{"formula": "Pb3GeO4", "sg": "Cm", "xc": "rVV10", "formation energy [eV per atom]": -1.2}
{"formula": "Zr₃S₄Se₂", "case": "nanosheet", "xc": "HSE", "calculated minimum direct energy gap [eV]": 1.641}
{"formula": "GeSnO₃", "sg": "Amm2, #38", "case": "at 7.5 GPa", "xc": "GW (G0W0@LDA)", "calculated electronic band gap [eV]": 3.2}
{"formula": "ZrSF2", "sg": "P4/mmm", "xc": "AM05", "elastic stiffness constant C33 [GPa]": 311.3, "elastic stiffness constant C44 [GPa]": 20.66, "ν_H": 0.303, "polycrystalline longitudinal sound velocity [km s⁻¹]": 6.711, "polycrystalline transverse sound velocity [km s⁻¹]": 3.565, "θ_D from elastic constants [K]": 428.2}
{"formula": "GaAl₅PAs₅", "sg": "P3m1, #156", "case": "-2.25% biaxial strain in the (0001) plane, other dimensions held", "xc": "SevenNet-l3i5 (machine-learned potential)", "E(ε) − E(0) [meV atom⁻¹]": 9.558, "mean biaxial stress (tension positive) [GPa]": -3.979}
{"formula": "ErAgOS", "sg": "I4̄m2, #119", "xc": "r²SCAN", "remark": "doubtful", "DOS within ~0.2 eV of E_F [states/eV per atom]": 1.200}
{"formula": "TiHfSiGe", "sg": "Pmmm, #47", "case": "on the lattice of TiNbSiGe", "xc": "GGA-PBEsol", "DOS within ~0.2 eV of E_F [states/eV per atom]": 0.544}
{"formula": "Li₂TaSbO₆", "sg": "R3, #146", "case": "at 6 GPa", "xc": "MACE-MPA-0 (machine-learned potential)", "volume [Å^3/atom]": 10}
{"formula": "GeSnSSe", "sg": "R3m", "xc": "HSEsol", "calculated minimum direct energy gap [eV]": 0.310}
{"formula": "Ruddlesden-Popper Ba2SnO4", "sg": "I4/mmm", "case": "-3.6% biaxial strain in the (001) plane", "xc": "rigid-ion Morse (force field)", "E(ε) − E(0) [meV atom⁻¹]": 32.85, "mean biaxial stress (tension positive) [GPa]": -9.727}
{"formula": "ordered Ge₁.₅Si₀.₅C", "sg": "P3m1, #156", "xc": "rVV10", "calculated electronic band gap [eV]": 0.0}
{"formula": "KRbCd₂O₃", "sg": "R3̄m, #166", "xc": "DFT-LDA", "volume [Å^3/atom]": 25}
{"formula": "YAlO₃", "sg": "R3̄c, #167", "case": "-3.6% uniaxial strain along [0001]", "xc": "PET-OMat-S (machine-learned potential)", "E(ε) − E(0) [meV atom⁻¹]": 14.23, "uniaxial normal stress (compression negative) [GPa]": -12.58}
{"formula": "ZrSnSe4", "case": "sheet, on the lattice of ZrSnS4", "xc": "GGA-PBE", "DOS within ~0.2 eV of E_F [states/eV per atom]": 0.203}
{"formula": "antiperovskite Fe₃ZnN", "xc": "revPBE", "remark": "doubtful: it includes the strain energy of another functional's geometry", "formation energy [eV per atom]": -0.2}
{"formula": "Ga₅ScN₆", "sg": "R3, #146", "case": "on the lattice of Ga5AlN6", "xc": "mBJ", "CBM effective mass [m0]": 0.30}